In experiments on MoO3 (α, orthorhombic, Pnma), the optical gap is 3.1 eV (powder, 298 K, approximate, UV-Vis diffuse reflectance). r2SCAN with spin–orbit coupling predicts that MoO3 [P-1] has a band gap Eg including spin-orbit coupling (r2SCAN) of 2.03 eV. r2SCAN+U+rVV10 gives Li2MnI4 [I-42m] a splitting between the top valence band and the next same-spin band of 0.12 eV.